formula  functional  remark  result
Cr adatom at a close-packed Ni(100) step  r²SCAN+rVV10  this method missed its lab check on barriers  terrace hopping barrier, upper terrace 0.390 eV; activation energy for adatom hopping along the foot of the step 0.249 eV; downhill hopping barrier across the step, from the upper edge 0.861 eV; saddle-point energy for hopping down the step relative to the terrace-diffusion saddle point 0.547 eV; downhill exchange barrier at the step, from the upper edge 0.944 eV; Ehrlich-Schwoebel (ES) barrier, exchange mechanism, as descent saddle minus terrace saddle 0.630 eV
isolated W adatom at the A step of stepped Ir(111) (square microfacet)  PBEsol  the same calculation in r2SCAN+rVV10 missed its lab check on barriers  terrace hopping barrier, upper terrace 0.669 eV; activation energy for adatom hopping along the foot of the step 1.315 eV; downhill hopping barrier across the step, from the upper edge 1.272 eV; saddle-point energy for hopping down the step relative to the terrace-diffusion saddle point 0.425 eV; downhill exchange barrier at the step, from the upper edge 0.642 eV; Ehrlich-Schwoebel (ES) barrier, exchange mechanism, as descent saddle minus terrace saddle -0.205 eV
one Mn adatom at the triangular-microfaceted B step of the Au(111) surface  PBEsol  the same calculation in r2SCAN+rVV10 missed its lab check on barriers; the adatom is metastable, as it's lower once it enters or rearranges the surface  terrace hopping barrier, upper terrace 0.082 eV; activation energy for adatom hopping along the foot of the step 0.288 eV; downhill hopping barrier across the step, from the upper edge 0.404 eV; saddle-point energy for hopping down the step relative to the terrace-diffusion saddle point 0.304 eV; downhill exchange barrier at the step, from the upper edge 0.055 eV; Ehrlich-Schwoebel (ES) barrier, exchange mechanism, as descent saddle minus terrace saddle -0.045 eV
isolated Au adatom at the A step of stepped Hf(0001) (square microfacet)  RPBE  the same calculation in r2SCAN+rVV10 missed its lab check on barriers; the slab's magnetism may be an artefact  terrace hopping barrier, upper terrace 0.240 eV; activation energy for adatom hopping along the foot of the step 0.386 eV; downhill hopping barrier across the step, from the upper edge 0.358 eV; saddle-point energy for hopping down the step relative to the terrace-diffusion saddle point 0.298 eV; downhill exchange barrier at the step, from the upper edge 1.019 eV; Ehrlich-Schwoebel (ES) barrier, exchange mechanism, as descent saddle minus terrace saddle 0.959 eV
Pd adatom at a close-packed Ta(110) step  RPBE  the same calculation in r2SCAN+rVV10 missed its lab check on barriers  terrace hopping barrier, upper terrace 0.500 eV; activation energy for adatom hopping along the foot of the step 0.447 eV; downhill hopping barrier across the step, from the upper edge 0.975 eV; saddle-point energy for hopping down the step relative to the terrace-diffusion saddle point 0.598 eV; downhill exchange barrier at the step, from the upper edge 1.157 eV; Ehrlich-Schwoebel (ES) barrier, exchange mechanism, as descent saddle minus terrace saddle 0.780 eV
one Cr adatom at the triangular-microfaceted B step of the Rh(111) surface  PBEsol  the same calculation in r2SCAN+rVV10 missed its lab check on barriers; the search for paths was incomplete; a saddle lies slightly off the traced path  terrace hopping barrier, upper terrace 0.179 eV; activation energy for adatom hopping along the foot of the step 0.261 eV; downhill hopping barrier across the step, from the upper edge 0.546 eV; saddle-point energy for hopping down the step relative to the terrace-diffusion saddle point 0.462 eV; downhill exchange barrier at the step, from the upper edge 0.199 eV; Ehrlich-Schwoebel (ES) barrier, exchange mechanism, as descent saddle minus terrace saddle 0.115 eV
isolated In adatom at the A step of stepped Al(111) (square microfacet)  r²SCAN+rVV10  this method missed its lab check on barriers  terrace hopping barrier, upper terrace 0.019 eV; activation energy for adatom hopping along the foot of the step 0.224 eV; downhill hopping barrier across the step, from the upper edge 0.205 eV; saddle-point energy for hopping down the step relative to the terrace-diffusion saddle point 0.177 eV; downhill exchange barrier at the step, from the upper edge 0.198 eV; Ehrlich-Schwoebel (ES) barrier, exchange mechanism, as descent saddle minus terrace saddle 0.171 eV
a single Nb adatom at a B step (with a triangular microfacet) of Pt(111)  RPBE  the same calculation in r2SCAN+rVV10 missed its lab check on barriers; the adatom is metastable, as it's lower once it enters or rearranges the surface  terrace hopping barrier, upper terrace 0.189 eV
isolated Sn adatom at the A step of stepped Ag(111) (square microfacet)  PBEsol  the same calculation in r2SCAN+rVV10 missed its lab check on barriers  terrace hopping barrier, upper terrace 0.063 eV; activation energy for adatom hopping along the foot of the step 0.328 eV; downhill hopping barrier across the step, from the upper edge 0.524 eV; saddle-point energy for hopping down the step relative to the terrace-diffusion saddle point 0.446 eV; downhill exchange barrier at the step, from the upper edge 0.058 eV; Ehrlich-Schwoebel (ES) barrier, exchange mechanism, as descent saddle minus terrace saddle -0.019 eV
a single Sb adatom at an A step (with a square microfacet) of Re(0001)  r²SCAN+rVV10  this method missed its lab check on barriers  terrace hopping barrier, upper terrace 0.079 eV; activation energy for adatom hopping along the foot of the step 0.902 eV; downhill hopping barrier across the step, from the upper edge 0.363 eV; saddle-point energy for hopping down the step relative to the terrace-diffusion saddle point 0.293 eV; downhill exchange barrier at the step, from the upper edge 0.686 eV; Ehrlich-Schwoebel (ES) barrier, exchange mechanism, as descent saddle minus terrace saddle 0.616 eV
single Ag adatom at a close-packed step of fcc Co(100)  RPBE  the same calculation in r2SCAN+rVV10 missed its lab check on barriers  terrace hopping barrier, upper terrace 0.253 eV; activation energy for adatom hopping along the foot of the step 0.133 eV; downhill hopping barrier across the step, from the upper edge 0.455 eV; saddle-point energy for hopping down the step relative to the terrace-diffusion saddle point 0.189 eV; downhill exchange barrier at the step, from the upper edge 1.018 eV; Ehrlich-Schwoebel (ES) barrier, exchange mechanism, as descent saddle minus terrace saddle 0.751 eV
isolated Cu adatom at the A step of stepped Zr(0001) (square microfacet)  PBEsol  the same calculation in r2SCAN+rVV10 missed its lab check on barriers  terrace hopping barrier, upper terrace 0.095 eV; activation energy for adatom hopping along the foot of the step 0.403 eV; downhill hopping barrier across the step, from the upper edge 0.690 eV; saddle-point energy for hopping down the step relative to the terrace-diffusion saddle point 0.718 eV; downhill exchange barrier at the step, from the upper edge 0.209 eV; Ehrlich-Schwoebel (ES) barrier, exchange mechanism, as descent saddle minus terrace saddle 0.237 eV
one Sb adatom at the triangular-microfaceted B step of the Pd(111) surface  PBEsol  the same calculation in r2SCAN+rVV10 missed its lab check on barriers; the program warned about an electronic state  terrace hopping barrier, upper terrace 0.130 eV; activation energy for adatom hopping along the foot of the step 0.607 eV; downhill hopping barrier across the step, from the upper edge 0.814 eV; saddle-point energy for hopping down the step relative to the terrace-diffusion saddle point 0.830 eV; downhill exchange barrier at the step, from the upper edge 0.051 eV; Ehrlich-Schwoebel (ES) barrier, exchange mechanism, as descent saddle minus terrace saddle 0.067 eV
a single Ag adatom at an A step (with a square microfacet) of Ru(0001)  PBEsol  the same calculation in r2SCAN+rVV10 missed its lab check on barriers  terrace hopping barrier, upper terrace 0.080 eV; activation energy for adatom hopping along the foot of the step 0.325 eV; downhill hopping barrier across the step, from the upper edge 0.406 eV; saddle-point energy for hopping down the step relative to the terrace-diffusion saddle point 0.348 eV
Bi adatom at a close-packed Cu(100) step  r²SCAN+rVV10  this method missed its lab check on barriers  terrace hopping barrier, upper terrace 0.547 eV; activation energy for adatom hopping along the foot of the step 0.242 eV; downhill hopping barrier across the step, from the upper edge 1.071 eV; saddle-point energy for hopping down the step relative to the terrace-diffusion saddle point 0.488 eV; downhill exchange barrier at the step, from the upper edge 0.593 eV; Ehrlich-Schwoebel (ES) barrier, exchange mechanism, as descent saddle minus terrace saddle 0.009 eV
a single Rh adatom at a close-packed step of Nb(110)  RPBE  the same calculation in r2SCAN+rVV10 missed its lab check on barriers; the slab's magnetism may be an artefact  terrace hopping barrier, upper terrace 0.437 eV; activation energy for adatom hopping along the foot of the step 0.447 eV; downhill hopping barrier across the step, from the upper edge 1.212 eV; saddle-point energy for hopping down the step relative to the terrace-diffusion saddle point 0.846 eV; downhill exchange barrier at the step, from the upper edge 0.656 eV; Ehrlich-Schwoebel (ES) barrier, exchange mechanism, as descent saddle minus terrace saddle 0.290 eV
one Al adatom at the triangular-microfaceted B step of the Os(0001) surface  r²SCAN+rVV10  this method missed its lab check on barriers  terrace hopping barrier, upper terrace 0.284 eV; activation energy for adatom hopping along the foot of the step 0.202 eV; downhill hopping barrier across the step, from the upper edge 0.379 eV; saddle-point energy for hopping down the step relative to the terrace-diffusion saddle point 0.289 eV
Hf adatom at a close-packed W(110) step  RPBE  the same calculation in r2SCAN+rVV10 missed its lab check on barriers  terrace hopping barrier, upper terrace 0.502 eV; activation energy for adatom hopping along the foot of the step 0.612 eV; downhill hopping barrier across the step, from the upper edge 1.630 eV; saddle-point energy for hopping down the step relative to the terrace-diffusion saddle point 1.499 eV; downhill exchange barrier at the step, from the upper edge 1.601 eV; Ehrlich-Schwoebel (ES) barrier, exchange mechanism, as descent saddle minus terrace saddle 1.470 eV